Computed values

Q: What does sX-LDA give for Mg2GeO4 (No. 74) (remark: doubtful: it includes the strain energy of another functional's geometry)?
A: The energy difference ΔE with respect to the Fd-3m phase is 53.75 meV per atom.

Task: estimate the rigid-ion Morse (force field) result for Mg2SiO4 (No. 122).
Answer: energy difference ΔE with respect to the Fd-3m phase 74.67 meV per atom

Task: estimate the DFT (PBEsol) result for MgAl2O4 (Cmcm).
Answer: energy difference ΔE with respect to the Fd-3m phase 86.54 meV per atom

Q: What does PBEsol+D3 give for inverse spinel Mg2SnO4 (No. 74) (remark: doubtful: it includes the strain energy of another functional's geometry)?
A: The energy difference ΔE with respect to the Fd-3m phase is -27.67 meV per atom.

Q: What does WC give for Ti2C (R-3m) (remark: doubtful: it includes the strain energy of another functional's geometry)?
A: The energy difference ΔE with respect to the Fd-3m phase is 10.60 meV per atom.